When the surface reaction in which Rh(cod)(Cp)* splits into Rh(cyclo[CH2CH2CHCHCH2CHCHCH])(Cp)* and H* on a Rh(100) slab (cod: 1,5-cyclooctadiene) is calculated with RPBE//rev-vdW-DF2 (remark: this method puts whole depositions too far uphill; an adsorbate's ring lies on the surface, and has nearly left its metal), the reaction energy (each species adsorbed separately) is -0.23 eV.

When the reaction HCHO* → CH2* + O* on Ru(0001) precovered with 1.3 dmbd per nm² (1.59 nm² cell, dmbd: 2,3-dimethylbutadiene) is calculated with optB88-vdW//rev-vdW-DF2 (remark: not checked against measurements), the reaction energy (each species adsorbed separately) is -0.94 eV.

We ran RPBE//r2SCAN+rVV10 on the reaction O-H* + O-Ti(OEt)3* → (O)2Ti(OEt)2* + EtOH (later ligand exchange; following O-H* + Ti(OEt)4 → O-Ti(OEt)3* + EtOH; the grafted Ti is bonded to one O of the surface) on amorphous SiO2 with 4.1 OH per nm² (1.45 nm² cell) (remark: not checked against measurements; one patch of a glass that a learned potential made) and found that its reaction energy (to the separated products, at the best site found) is 0.36 eV.

When the reaction As-As + HF → As-F + H-As of one molecule with one As-As bond in a-As2Se3 (single As–As bond (2.57 Å) chosen for a low TS energy, attacked As with 2 Se and 1 As neighbours, leaving As with 2 Se and 1 As neighbours at angles of 93° and 104° to the bond) is calculated with r2SCAN on r2SCAN+rVV10 geometries (remark: the same calculation in r2SCAN+rVV10 missed its lab check on reaction energies; a learned potential made the glass), the reaction energy (from the free gas and the empty glass, negative if favourable) is 0.34 eV.

When SiH3Cl* → SiH2Cl* + H* on tetragonal MoSi2(112), Si-terminated, 2.4 (CH3)3CN nm⁻² precoverage (slab area 1.65 × 10⁻¹⁴ cm² per cell) is calculated with optB88-vdW//rev-vdW-DF2 (remark: not checked against measurements), the reaction energy (each species adsorbed separately) is -0.81 eV.

We ran RPBE//rev-vdW-DF2 on the elementary step CCCHCO* + * → CHCC* + CO* on Ir(100) (remark: not checked against measurements) and found that its reaction energy (each species adsorbed separately) is -0.43 eV.

We ran r2SCAN+rVV10//rev-vdW-DF2 on the loss of one F atom from adsorbed SiH2F to the Pt(111) surface, leaving SiH2* and F* (remark: not checked against measurements) and found that its reaction energy (each species adsorbed separately) is 1.30 eV.

When the elementary step CH2CHC* + * → CHCHC* + H* on Ni2Al3(10-11) with Al termination is calculated with optB88-vdW//rev-vdW-DF2 (remark: not checked against measurements), the reaction energy (each species adsorbed separately) is -0.06 eV.

We ran optB88-vdW//rev-vdW-DF2 on the reaction Ta(Cp)* + H* → Ta* + CpH* on N-terminated ε-TaN(10-11) (remark: this method puts whole depositions too far uphill) and found that its reaction energy (each species adsorbed separately) is 1.96 eV.

When the reaction Al(CH3CH(CH2)CH3)2(hfac)* → Al(CH3CH(CH2)CH3)2* + hfac* on Al/Cu-terminated θ-CuAl2(101) (hfac: hexafluoroacetylacetonate) is calculated with r2SCAN+rVV10//rev-vdW-DF2 (remark: this method puts whole depositions too far uphill; the surface itself rearranges), the reaction energy (each species adsorbed separately) is 0.41 eV.

When the decomposition of SiH3CH2CHCH2* into SiH2CH2CHCH2* and H* over Ni/Si-terminated NiSi(010) (lattice constants ordered b < a < c) is calculated with optB88-vdW//rev-vdW-DF2 (remark: not checked against measurements), the reaction energy (each species adsorbed separately) is -0.37 eV.

We ran rev-vdW-DF2 on the reaction CpH* → (Cp)* + H* on Al-terminated D023-ZrAl3(110) (remark: not checked against measurements) and found that its reaction energy (each species adsorbed separately) is -0.21 eV.

When the etch step (*Si)GeH2Cl + H(g) → *Si• + GeH3Cl(g) (H• breaking the last Ge-Si back bond, from the Ge side) on H-terminated Si(111) (one H per surface Si atom) (simulation box with 1.15 nm² in-plane area) is calculated with rev-vdW-DF2//r2SCAN+rVV10 (remark: not checked against measurements), the reaction energy (from the separated reactants to the separated products) is -0.80 eV, the reaction energy (from the separated reactants to the adsorbed products, before desorption) is -1.07 eV and the desorption energy of the gaseous product is 0.27 eV.

When CH4* → CH3* + H* on Si-terminated CoSi2(111) with 5.4 CH3 nm⁻² preadsorbed (slab area 1.12 × 10⁻¹⁴ cm² per cell) is calculated with RPBE//rev-vdW-DF2 (remark: not checked against measurements; the surface itself rearranges; the layer rearranges into a lower form than its reference), the reaction energy (each species adsorbed separately) is -0.33 eV.

When the reaction PHC(CH3)3* → PC(CH3)3* + H* (decomposition of an adsorbed fragment; the group's H moves to a surface Ge atom that is bonded to its site, and its P atom bonds to a surface Ge atom that is bonded to its site) at neighbouring atoms of two dimers in one row (Ge-PHC(CH3)3 and Ge-H) on otherwise clean Ge(001)-2×1 (2.56 nm² cell) is calculated with rev-vdW-DF2//r2SCAN+rVV10 (remark: not checked against measurements), the reaction energy is 0.17 eV and the reaction energy (to the product, at the best site found) is 0.22 eV.

When the reaction Ge-Se + NH3 → Ge-NH2 + H-Se of one molecule with one Ge-Se bond in a-GeSe (attack on the Ge of an GeSe2 unit at one 2.5 Å bond chosen for a low saddle point, leaving Se shared by 2 Ge with a bridging angle of 93°) is calculated with r2SCAN on r2SCAN+rVV10 geometries (remark: the same calculation in r2SCAN+rVV10 missed its lab check on reaction energies; a learned potential made the glass; the attacked bond doesn't fully break), the reaction energy (from the free gas and the empty glass, negative if favourable) is 1.34 eV.

When the reaction S-S + CH3OH → S-OCH3 + H-S of one molecule with one S-S bond in a-GeS2 (at one 2.06 Å bond picked for a low product, with the attacked S bonded to 1 S and 1 Ge, and the leaving S to 1 S and 1 Ge at an angle of 95° to the bond) is calculated with r2SCAN+rVV10 (remark: this method missed its lab check on reaction energies; a learned potential made the glass), the reaction energy (from the free gas and the empty glass, negative if favourable) is 0.47 eV.

When the reaction Al(CH3)I* → AlI* + CH3* on Al/Cu-terminated η2-CuAl(001) (axes b < c < a) is calculated with RPBE//rev-vdW-DF2 (remark: this method puts whole depositions too far uphill), the reaction energy (each species adsorbed separately) is 0.00 eV.

We ran r2SCAN+rVV10//rev-vdW-DF2 on Si3H8(a) → SiH3SiH2(a) + SiH3(a) on Si-terminated TaSi2(10-12) with 7.9 adsorbed CH3 per nm² (slab area 1.53 × 10⁻¹⁴ cm² per cell) (remark: not checked against measurements; the surface itself rearranges; the layer rearranges into a lower form than its reference; an adsorbed state may be short-lived; it may split as it lands; the layer rearranges into a higher form than its reference, and a lower one may exist; the layer has a lower arrangement that the search missed) and found that its reaction energy (each species adsorbed separately) is -1.18 eV.

When the reaction Al-O + HCl → Al-Cl + H-O of one molecule with one Al-O bond in amorphous Al2SiO5 (lowest found in a search over such bonds) is calculated with PBE0-D3(BJ) on r2SCAN+rVV10 geometries (remark: the same calculation in r2SCAN+rVV10 missed its lab check on reaction energies; a learned potential made the glass; the search is unsure in glasses with a metal; the attacked bond doesn't fully break), the reaction energy (from the free gas and the empty glass, negative if favourable) is -1.20 eV.

We ran RPBE//r2SCAN+rVV10 on the reaction CH3* + H* → CH4(g) (recombinative desorption) at two top atoms that face each other across a trough (Al-CH3 and As-H) on otherwise clean AlAs(110) surface (simulation box cross-sectional area: 1.36 nm2) (remark: not checked against measurements) and found that its reaction energy (to the separated products) is -0.85 eV, its reaction energy (to the adsorbed products, before desorption) is -0.71 eV and its desorption energy of the gaseous product is -0.14 eV.

We ran RPBE//rev-vdW-DF2 on the bond-breaking step that turns adsorbed HCO into adsorbed CH plus oxygen adatom on Al/Ru-terminated RuAl(110) (remark: not checked against measurements) and found that its reaction energy (each species adsorbed separately) is -0.74 eV.

We ran RPBE//r2SCAN+rVV10 on the etch step *GaCl2 + HCl(g) → *GaCl2-Cl + H (on 1 O), where Cl is shared with Ga (HCl splitting its H-Cl bond; once the site has reacted with 2 HCl) on clean (010) face of beta-Ga2O3 (simulation box with 1.37 nm² in-plane area) (remark: not checked against measurements; other bonds change too; the surface is metastable, as it has a lower form) and found that its reaction energy (from the separated reactants to the product) is -1.01 eV.

When the ligand transfer F* + HCl → Cl* + HF, which hands Cl to a top Al atom (originally bonded to 5 F) on α-AlF3(01-12), 5c site (periodic surface cell, 1.92 nm² in area) is calculated with HSE06-D3(BJ)//r2SCAN+rVV10 (remark: not checked against measurements; the ligand ends on another atom), the reaction energy (from the most strongly bound state found to the separated products) is 1.43 eV.

When the reaction NiH(tmeda)Cl* → Ni(tmeda)Cl* + H* on Al-terminated NiAl(100) (tmeda: tetramethylethylenediamine) is calculated with RPBE//rev-vdW-DF2 (remark: this method puts whole depositions too far uphill), the reaction energy (each species adsorbed separately) is 0.06 eV.

We ran r2SCAN+rVV10//rev-vdW-DF2 on AlH(CH3)2* + Ti(CH3)Cl3* → AlH(CH3)2Cl* + Ti(CH3)Cl2* on Al3Ti(110) (Al termination) (remark: this method puts whole depositions too far uphill; may include the slab's own magnetism) and found that its reaction energy (each species adsorbed separately) is 0.18 eV.

We ran optB88-vdW//rev-vdW-DF2 on the bond-breaking step that turns adsorbed SiICH3 into adsorbed SiCH3 plus iodine adatom on Si/Ti-terminated Ti5Si3(0001) (remark: not checked against measurements; the program warned about an electronic state) and found that its reaction energy (each species adsorbed separately) is -1.07 eV.

When SiH2I2(ads) → SiH2I(ads) + I(ads) on Si-terminated NbSi2(10-12) at an I precoverage of 5.2 nm⁻² (slab area 1.53 × 10⁻¹⁴ cm² per cell) is calculated with optB88-vdW//rev-vdW-DF2 (remark: not checked against measurements; the surface itself rearranges; an adsorbed state may be short-lived), the reaction energy (each species adsorbed separately) is -0.80 eV.

When the reaction O-H* + (O)2Zr(NEtMe)2* → (O)3Zr(NEtMe)* + HNEtMe (later ligand exchange; following O-H* + Zr(NEtMe)4 → O-Zr(NEtMe)3* + HNEtMe and then O-H* + O-Zr(NEtMe)3* → (O)2Zr(NEtMe)2* + HNEtMe; the grafted Zr is bonded to two O and one OH of the surface) on hydroxylated α-Al2O3(0001) slab carrying 15.3 bridging OH groups per square nanometre (simulation box cross-sectional area: 1.37 nm2) is calculated with HSE06-D3(BJ)//r2SCAN+rVV10 (remark: not checked against measurements), the reaction energy (to the separated products) is 0.17 eV, the reaction energy (to the separated products, at the best site found) is 0.11 eV, the reaction energy (to the adsorbed products, before desorption) is -0.64 eV and the desorption energy of the gaseous product is 0.81 eV.

We ran rev-vdW-DF2 on Al(CH3)3* → Al(CH3)2* + CH3* over CoAl(110) terminated by Al and Co, CO precoverage 6.6 nm⁻² (slab area 0.91 × 10⁻¹⁴ cm² per cell) (remark: this method puts whole depositions too far uphill; an adsorbed state may be short-lived) and found that its reaction energy (each species adsorbed separately) is -1.07 eV.

We ran r2SCAN+rVV10//rev-vdW-DF2 on the splitting of H2* into 2 H* on IrAl(110) terminated by both Al and Ir, with H precoverage of 11.7 per nm² (slab area 1.02 × 10⁻¹⁴ cm² per cell) (remark: not checked against measurements) and found that its reaction energy (each species adsorbed separately) is -1.33 eV.

When the ligand transfer F* + In(CH3)3 → CH3* + InF(CH3)2, which hands CH3 to a top Mg atom (originally bonded to 5 F) on (110)-oriented MgF2 surface (periodic surface cell, 1.58 nm² in area) is calculated with r2SCAN+rVV10 (remark: not checked against measurements; the ligand ends on another atom), the reaction energy (from the separated reactants to the separated products) is 1.68 eV.